DFT results

1. gas-phase ion-pair formation e⁻ + InMe2(NC4H8) → InMe2⁻ + NC4H8⁺ (rearranged) + e⁻, ligand: pyrrolidino: PBE0-D3(BJ)//ωB97X-D3(BJ) (remark: not checked against measurements) thermodynamic threshold energy at 0 K 6.62 eV
2. gas-phase dissociative ionization e⁻ + InMe3(CO) → InMe3⁺ + CO + 2 e⁻: r2SCAN-D4//ωB97X-D3(BJ) (remark: not checked against measurements) thermodynamic threshold energy at 0 K 7.97 eV
3. gas-phase dissociative electron attachment e⁻ + TMDSO → (CH3)2SiHOSi(CH3)2 + H⁻, parent molecule: 1,1,3,3-tetramethyldisiloxane: CCSD(T)//ωB97X-D3(BJ) (remark: not checked against measurements) thermodynamic threshold energy at 0 K 3.31 eV
4. gas-phase dissociative ionization e⁻ + C6F14 → n-C3F7⁺ + n-C3F7 + 2 e⁻, parent molecule: perfluorohexane: B2GP-PLYP-D3(BJ)//ωB97X-D3(BJ) (remark: this method's mean absolute error is over its lab check's limit) thermodynamic threshold energy at 0 K 12.65 eV
5. gas-phase dissociative electron attachment e⁻ + Zr(NMe2)4 → Zr(NMe2)3 + NMe2⁻: r2SCAN-D4//ωB97X-D3(BJ) (remark: not checked against measurements) thermodynamic threshold energy at 0 K 3.11 eV
6. gas-phase ion-pair dissociation e⁻ + CF$_{2}$Cl$_{2}$ → CFCl$_{2}$⁺ + F⁻ + e⁻: PBE0-D3(BJ)//ωB97X-D3(BJ) (remark: not checked against measurements) thermodynamic threshold energy at 0 K 9.74 eV
7. dissociative electron ionisation of an isolated TiCl$_{2}$I molecule into TiClI⁺, atomic chlorine and 2 outgoing electrons: r2SCAN-D4//ωB97X-D3(BJ) (remark: not checked against measurements) thermodynamic threshold energy at 0 K 12.40 eV
8. gas-phase electron-impact dissociative ionization CF$_{3}$NO + e⁻ → F⁺ + CF$_{2}$NO + 2e⁻, parent molecule: trifluoronitrosomethane: B2GP-PLYP-D3(BJ)//ωB97X-D3(BJ) (remark: this method's mean absolute error is over its lab check's limit) thermodynamic threshold energy at 0 K 21.59 eV
9. CF⁻ formation by electron impact on gas-phase C$_{2}$F$_{2}$ (ion-pair channel, with CF⁺ as co-product), parent molecule: difluoroacetylene: ωB97M-V//ωB97X-D3(BJ) (remark: not checked against measurements) thermodynamic threshold energy at 0 K 13.52 eV
10. gas-phase electron-impact dissociative ionization SiHFI$_{2}$ + e⁻ → I⁺ + SiHFI + 2e⁻: CCSD(T)//ωB97X-D3(BJ) (remark: not checked against measurements) thermodynamic threshold energy at 0 K 13.38 eV
11. gas-phase electron-impact dissociative ionization GaH$_{2}$(NH$_{3}$) + e⁻ → H⁺ + GaH(NH$_{3}$) + 2e⁻: PBE0-D3(BJ)//ωB97X-D3(BJ) (remark: not checked against measurements) thermodynamic threshold energy at 0 K 15.60 eV
12. the gas-phase dissociative electron attachment e⁻ + MgH(iPr) → Mg(iPr)⁻ + H: PBE0-D3(BJ)//ωB97X-D3(BJ) (remark: not checked against measurements) thermodynamic threshold energy at 0 K 1.84 eV
13. reaction RuCl$_{2}$(g) + e⁻ → RuCl⁻(g) + Cl(g): r2SCAN-D4//ωB97X-D3(BJ) (remark: not checked against measurements) thermodynamic threshold energy at 0 K 2.71 eV
14. gas-phase dissociative electron attachment e⁻ + SiMe(OMe) → Si(OMe)⁻ + CH3: ωB97M-V//ωB97X-D3(BJ) (remark: not checked against measurements) thermodynamic threshold energy at 0 K 2.87 eV
15. gas-phase dissociative ionization e⁻ + InH2(tBu) → InH(tBu)⁺ + H + 2 e⁻: B2GP-PLYP-D3(BJ)//ωB97X-D3(BJ) (remark: not checked against measurements) thermodynamic threshold energy at 0 K 8.80 eV
16. gas-phase reaction e + Fe(C$_{6}$H$_{6}$) → C$_{6}$H$_{6}$⁺ + Fe + 2e: PBE0-D3(BJ)//ωB97X-D3(BJ) (remark: not checked against measurements) thermodynamic threshold energy at 0 K 9.53 eV
17. gas-phase dissociative electron attachment e⁻ + SnH2(tBu) → SnH2 + tBu⁻: PBE0-D3(BJ)//ωB97X-D3(BJ) (remark: not checked against measurements) thermodynamic threshold energy at 0 K 1.54 eV
18. gas-phase ion-pair formation e⁻ + GaMeCl2 → GaCl2⁻ + CH3⁺ + e⁻: ωB97M-V//ωB97X-D3(BJ) (remark: not checked against measurements) thermodynamic threshold energy at 0 K 9.84 eV
19. the gas-phase ion-pair formation e⁻ + Ga(EtCp) → Ga⁺ + EtCp⁻ + e⁻: PBE0-D3(BJ)//ωB97X-D3(BJ) (remark: not checked against measurements) thermodynamic threshold energy at 0 K 7.92 eV
20. gas-phase ion-pair formation e⁻ + NHEt → CH2=NH⁺ + CH3⁻ + e⁻, parent molecule: ethylaminyl radical: B2GP-PLYP-D3(BJ)//ωB97X-D3(BJ) (remark: not checked against measurements) thermodynamic threshold energy at 0 K 10.71 eV
21. reaction InH$_{2}$(g) + e⁻ → InH⁻(g) + H(g): PBE0-D3(BJ)//ωB97X-D3(BJ) (remark: not checked against measurements) thermodynamic threshold energy at 0 K 1.05 eV
22. gas-phase electron-impact dissociative ionization SeHF + e⁻ → F⁺ + SeH + 2e⁻: PBE0-D3(BJ)//ωB97X-D3(BJ) (remark: not checked against measurements) thermodynamic threshold energy at 0 K 20.63 eV
23. reaction CF$_{2}$ClBr(g) + e⁻ → CFClBr⁻(g) + F(g): PBE0-D3(BJ)//ωB97X-D3(BJ) (remark: not checked against measurements) thermodynamic threshold energy at 0 K 2.69 eV
24. dissociation of an isolated NHCl molecule into NH and Cl⁻ upon capture of a free electron: B2GP-PLYP-D3(BJ)//ωB97X-D3(BJ) (remark: not checked against measurements) thermodynamic threshold energy at 0 K -0.99 eV